Task: estimate the DFT (r2SCAN) result for orthorhombic Cu4SnS4.
Answer: nearest neighbours (Cu–S) 2.25 Å and nearest neighbours (Sn–S) 2.46 Å

Task: estimate the r²SCAN+rVV10 result for La8P3SeS4 (#166).
Answer: nearest neighbours (La–S) 2.93 Å, nearest neighbours (La–P) 2.96 Å and nearest neighbours (La–Se) 3.03 Å

Task: estimate the DFT (r2SCAN) result for Sr2AlSn (#11).
Answer: nearest neighbours (Al–Sn) 2.80 Å and nearest neighbours (Sr–Al) 3.46 Å

Task: estimate the DFT (r2SCAN) result for MgNiZn3 (#1).
Answer: nearest neighbours (Ni–Zn) 2.39 Å, nearest neighbours (Zn–Zn) 2.44 Å, nearest neighbours (Mg–Ni) 2.65 Å and nearest neighbours (Mg–Zn) 2.67 Å

Task: estimate the DFT (r2SCAN) result for Mg3PdZn2 (P4/mmm).
Answer: nearest neighbours (Mg–Pd) 2.73 Å and nearest neighbours (Mg–Zn) 2.80 Å

Task: estimate the DFT (r2SCAN) result for Cs2KIF8 (#119).
Answer: nearest neighbours (I–F) 2.13 Å, nearest neighbours (K–F) 2.86 Å and nearest neighbours (Cs–F) 2.91 Å

Task: estimate the r²SCAN+rVV10 result for Rb2MnSe3 (Cmcm).
Answer: nearest neighbours (Mn–Se) 2.37 Å and nearest neighbours (Rb–Se) 3.44 Å

Q: What does DFT (r2SCAN) give for K2MgNpO6 (Fm-3m)?
A: The nearest neighbours (Np–O) is 1.99 Å, the nearest neighbours (Mg–O) is 2.10 Å and the nearest neighbours (K–O) is 2.89 Å.

Q: What does r²SCAN+U give for InCrO3 (R-3)?
A: The nearest neighbours (Cr–O) is 2.01 Å and the nearest neighbours (In–O) is 2.10 Å.

Task: estimate the r²SCAN+rVV10 result for La7TcBr12 (#148).
Answer: nearest neighbours (La–Tc) 2.82 Å and nearest neighbours (La–Br) 3.02 Å

Q: What does r²SCAN+rVV10 give for C24H20Mn3N10O10 (P-1)?
A: The nearest neighbours (Mn–O) is 2.12 Å.

Q: What does DFT (r2SCAN) give for Pd6CuSb (#123)?
A: The nearest neighbours (Pd–Cu) is 2.71 Å, the nearest neighbours (Pd–Pd) is 2.71 Å and the nearest neighbours (Pd–Sb) is 2.79 Å.

Q: What does DFT (r2SCAN) give for TiAgAuZn (F-43m)?
A: The nearest neighbours (Ag–Zn) is 2.75 Å, the nearest neighbours (Ti–Ag) is 2.75 Å and the nearest neighbours (Ti–Au) is 2.75 Å.

Task: estimate the DFT (r2SCAN) result for TlPu(AsO4)2 (#12).
Answer: nearest neighbours (As–O) 1.63 Å, nearest neighbours (Pu–O) 2.10 Å and nearest neighbours (Tl–O) 2.87 Å

Q: What does r²SCAN+rVV10 give for LaCoSn2Bi (#123)?
A: The nearest neighbours (Co–Sn) is 2.47 Å, the nearest neighbours (La–Co) is 2.57 Å and the nearest neighbours (La–Bi) is 3.50 Å.

Task: estimate the DFT (r2SCAN) result for Sc6SbAs2Se3 (#12).
Answer: nearest neighbours (Sc–As) 2.68 Å, nearest neighbours (Sc–Se) 2.71 Å and nearest neighbours (Sc–Sb) 2.84 Å

Q: What does DFT (r2SCAN) give for Mg6Pb2Ge (#71)?
A: The nearest neighbours (Mg–Ge) is 2.78 Å and the nearest neighbours (Mg–Pb) is 2.92 Å.

Task: estimate the DFT (r2SCAN) result for MgNbFeIr (#216).
Answer: nearest neighbours (Mg–Fe) 2.70 Å, nearest neighbours (Mg–Ir) 2.70 Å and nearest neighbours (Nb–Fe) 2.70 Å

Q: What does DFT (r2SCAN) give for Ca3Cu6Al2 (#229)?
A: The nearest neighbours (Cu–Al) is 2.52 Å and the nearest neighbours (Ca–Cu) is 2.96 Å.

Q: What does DFT (r2SCAN) give for Ca2PdAs (P21/m)?
A: The nearest neighbours (Pd–As) is 2.63 Å and the nearest neighbours (Ca–Pd) is 2.97 Å.

Q: What does DFT (r2SCAN) give for V6GaP (#200)?
A: The nearest neighbours (V–V) is 2.26 Å, the nearest neighbours (V–P) is 2.60 Å and the nearest neighbours (V–Ga) is 2.63 Å.

Task: estimate the r²SCAN+rVV10 result for NpO3F2 (#12).
Answer: nearest neighbours (O–O) 1.34 Å, nearest neighbours (Np–O) 1.74 Å and nearest neighbours (Np–F) 2.06 Å

Q: What does DFT (r2SCAN) give for La3Pt7Ga4 (#12)?
A: The nearest neighbours (Pt–Ga) is 2.51 Å and the nearest neighbours (La–Pt) is 3.01 Å.

Task: estimate the DFT (r2SCAN) result for Zn2Ga6Al (#146).
Answer: nearest neighbours (Zn–Zn) 2.52 Å, nearest neighbours (Zn–Al) 2.54 Å and nearest neighbours (Zn–Ga) 2.61 Å

Task: estimate the r²SCAN+U result for V3O4F2 (#4).
Answer: nearest neighbours (V–O) 1.75 Å and nearest neighbours (V–F) 2.04 Å

Q: What does r²SCAN+rVV10 give for Ca3DyBi3 (Cc)?
A: The nearest neighbours (Dy–Bi) is 3.12 Å and the nearest neighbours (Ca–Bi) is 3.17 Å.

Q: What does DFT (r2SCAN) give for LuZn3N3 (P63/mmc)?
A: The nearest neighbours (Zn–N) is 1.94 Å and the nearest neighbours (Lu–N) is 2.35 Å.

Task: estimate the DFT (r2SCAN) result for KBa2IrO4 (#139).
Answer: nearest neighbours (Ir–O) 1.96 Å, nearest neighbours (K–O) 2.49 Å and nearest neighbours (Ba–O) 2.87 Å

Task: estimate the DFT (r2SCAN) result for PtIrO4 (#65).
Answer: nearest neighbours (Ir–O) 1.95 Å and nearest neighbours (Pt–O) 1.99 Å

Q: What does DFT (r2SCAN) give for Fe4ZnC (#15)?
A: The nearest neighbours (Fe–C) is 1.91 Å and the nearest neighbours (Fe–Zn) is 2.56 Å.

Q: What does r²SCAN+rVV10 give for Rb2Ho2PaSe6 (#12)?
A: The nearest neighbours (Ho–Se) is 2.85 Å, the nearest neighbours (Pa–Se) is 2.87 Å and the nearest neighbours (Rb–Se) is 3.42 Å.

Task: estimate the DFT (r2SCAN) result for Zr11Fe4Zn9 (#65).
Answer: nearest neighbours (Zr–Fe) 2.61 Å, nearest neighbours (Fe–Zn) 2.68 Å, nearest neighbours (Zn–Zn) 2.77 Å and nearest neighbours (Zr–Zn) 2.85 Å